First-principles data

| Compound | Symmetry | System | Method | Remark | Adsorption energy per N atom relative to ½ N2 (negative = bound, no ZPE) [eV] |
|---|---|---|---|---|---|
| MoP | P-6m2 | free-standing 1.13 nm thick (11-20) film, 7 atomic layers, with 5.6 N atoms/nm² adsorbed in an ordered layer on the top face | PBEsol on rescaled r²SCAN geometries | not checked against measurements | -0.67 |
| tetragonal tantalum arsenide TaAs | I4_1md | free-standing (001) slab, 0.59 nm thick,, 4-atomic-layer slab, asymmetric termination, ordered N adsorption on the Ta-terminated top side at a coverage of 8.4 × 10¹⁴ atoms/cm² | DFT (r2SCAN) | not checked against measurements; for the clean film: magnetic here, unlike the bulk, perhaps spuriously | -1.44 |
| cubic cobalt silicide CoSi | P2_13 | free-standing (111) slab, 0.76 nm thick,, top surface Co-terminated (cut 0.71 Å above the next Si layer), bottom surface different, 12 atomic layers, ordered N coverage of 3 nm⁻² on the top surface only | RPBE on rescaled r²SCAN geometries | not checked against measurements | 0.03 |
| cubic Cu | Fm-3m | free-standing (100) slab, 1.07 nm thick,, slab of 6 atomic layers, ordered N adlayer (7.8 atoms/nm²) on the top surface | PBEsol on rescaled r²SCAN geometries | not checked against measurements | 0.00 |